First-principles data

According to r2SCAN meta-GGA, a (1 1 0)-oriented surface of LaAuO3 (Pbcm, #57) (2 O termination above La) has an occupied surface-state energy relative to the VBM of 0.35 eV and a tensile surface stress τ averaged over in-plane directions of -0.1 N/m. At the r2SCAN+U level, a (0 1 0)-oriented surface of K2Fe(SO4)F3 (Pbcn, #60) (2 O termination above S, 2 O, 2 K, F and 2 F) shows an occupied surface-state energy relative to the VBM of 0.67 eV, an onset of empty surface states below the bulk CB edge of 0.12 eV and a tensile surface stress τ averaged over in-plane directions of -0.3 N/m. At the r2SCAN meta-GGA level, a (0 1 0)-oriented surface of SnO(SO4) (C2/c, #15) (2 O termination above S, 2 O, O and 2 Sn) shows an occupied surface-state energy relative to the VBM of 1.84 eV, an onset of empty surface states below the bulk CB edge of 0.14 eV and a tensile surface stress τ averaged over in-plane directions of 0.5 N/m. At the r2SCAN meta-GGA level, a (1 0 1)-oriented surface of RbF·H2O (Pnma, #62) (F termination above RbH2) shows an occupied surface-state energy relative to the VBM of 0.41 eV and a tensile surface stress τ averaged over in-plane directions of 0.2 N/m. At the r2SCAN meta-GGA level, a (1 1 0)-oriented surface of elpasolite Rb2NaYF6 (Fm-3m, #225) (a half layer of F termination above Rb2NaYF2) shows an occupied surface-state energy relative to the VBM of 0.66 eV, an onset of empty surface states below the bulk CB edge of 0.26 eV and a tensile surface stress τ averaged over in-plane directions of -0.3 N/m. According to r2SCAN meta-GGA, a (2 1 0)-oriented surface of Al4SnO7 (Pmn21, #31) (AlO3 termination above Al) has an occupied surface-state energy relative to the VBM of 0.36 eV, an onset of empty surface states below the bulk CB edge of 0.32 eV and a tensile surface stress τ averaged over in-plane directions of 0.3 N/m. At the r2SCAN meta-GGA level, a (0 1 0)-oriented surface of Ba3Sc(CO3)F7 (Cmcm, #63) (a half layer of F termination above C) shows an occupied surface-state energy relative to the VBM of 1.73 eV and a tensile surface stress τ averaged over in-plane directions of 0.2 N/m. At the r2SCAN meta-GGA level, a (1 0 0)-oriented surface of Y2Be2GeO7 (P-421m, #113) (O termination above Y) shows an occupied surface-state energy relative to the VBM of 0.29 eV, an onset of empty surface states below the bulk CB edge of 0.31 eV and a tensile surface stress τ averaged over in-plane directions of -1.7 N/m.